First-principles data

monoclinic Ge1 O6 Pt2 in C2/m was studied in r2SCAN+rVV10, where its 1L electron affinity equals 5.40 eV, its overall nucleus-to-nucleus thickness of the 2D sheet equals 1.93 Å, its layer strain upon isolation from the bulk equals -0.3 %, its interlayer spacing in the crystal equals 4.31 Å and its closest atomic contact between neighboring layers equals 2.94 Å.

Within r2SCAN+rVV10, triclinic C9H16DyNaO9 in P-1 (remark: 4f levels left out) is found to have a 1L electron affinity of 1.12 eV, an overall nucleus-to-nucleus thickness of the 2D sheet of 9.11 Å, an interlayer spacing in the crystal of 8.29 Å and a closest atomic contact between neighboring layers of 2.16 Å.

monoclinic thallium calcium vanadium oxide TlCaVO4 in P21/m was studied in r2SCAN+rVV10, where its 1L electron affinity equals 2.26 eV, its overall nucleus-to-nucleus thickness of the 2D sheet equals 5.63 Å, its interlayer spacing in the crystal equals 7.03 Å and its closest atomic contact between neighboring layers equals 3.02 Å.

Within r2SCAN+rVV10, orthorhombic Al1 Cl1 Po1 in Pnnm is found to have a 1L electron affinity of 3.35 eV, an overall nucleus-to-nucleus thickness of the 2D sheet of 5.34 Å, an interlayer spacing in the crystal of 7.35 Å and a closest atomic contact between neighboring layers of 3.55 Å.

Within r2SCAN+U+rVV10, CrSb2F12 in P-1 is found to have a 1L electron affinity of 5.50 eV, a net magnetic moment of the monolayer of 4 μB per formula unit, an overall nucleus-to-nucleus thickness of the 2D sheet of 7.29 Å, an interlayer spacing in the crystal of 8.12 Å and a closest atomic contact between neighboring layers of 2.77 Å.

Within r2SCAN+rVV10, trigonal lithium plutonium iodide Li2PuI6 in P-31m is found to have a 1L electron affinity of 6.09 eV, an overall nucleus-to-nucleus thickness of the 2D sheet of 3.45 Å, an interlayer spacing in the crystal of 6.87 Å and a closest atomic contact between neighboring layers of 4.22 Å.

monoclinic Br2 Cd1 O2 Sn2 in C2/m was studied in r2SCAN+rVV10, where its 1L electron affinity equals 3.28 eV, its overall nucleus-to-nucleus thickness of the 2D sheet equals 3.99 Å, its interlayer spacing in the crystal equals 6.71 Å and its closest atomic contact between neighboring layers equals 3.92 Å.

C12H10Cd2N16 in P-1 was studied in r2SCAN+rVV10, where its 1L electron affinity equals 3.19 eV, its overall nucleus-to-nucleus thickness of the 2D sheet equals 12.23 Å, its interlayer spacing in the crystal equals 9.53 Å and its closest atomic contact between neighboring layers equals 2.35 Å.

Within r2SCAN+rVV10, monoclinic Zn3(AsO4)2·8H2O in C2/m is found to have a 1L electron affinity of 2.39 eV, an overall nucleus-to-nucleus thickness of the 2D sheet of 6.60 Å, an interlayer spacing in the crystal of 6.53 Å and a closest atomic contact between neighboring layers of 1.81 Å.

rhombohedral Si1 Te3 Ti1 in R-3 was studied in r2SCAN+rVV10, where its 1L electron affinity equals 4.71 eV, its overall nucleus-to-nucleus thickness of the 2D sheet equals 3.64 Å, its layer strain upon isolation from the bulk equals -0.2 %, its interlayer spacing in the crystal equals 7.03 Å and its closest atomic contact between neighboring layers equals 4.07 Å.

Bi2SeS2 in R-3m was studied in r2SCAN+rVV10, where its 1L electron affinity equals 5.20 eV, its overall nucleus-to-nucleus thickness of the 2D sheet equals 6.78 Å, its layer strain upon isolation from the bulk equals -0.4 %, its interlayer spacing in the crystal equals 9.48 Å and its closest atomic contact between neighboring layers equals 3.60 Å.

hexagonal niobium selenide NbSe2 in P-6m2 (layer: kind 1 of 3) was studied in r2SCAN+rVV10, where its 1L electron affinity equals 5.52 eV, its net magnetic moment of the monolayer equals 1 μB per formula unit, its overall nucleus-to-nucleus thickness of the 2D sheet equals 3.35 Å, its layer strain upon isolation from the bulk equals -0.2 %, its interlayer spacing in the crystal equals 6.36 Å and its closest atomic contact between neighboring layers equals 3.60 Å.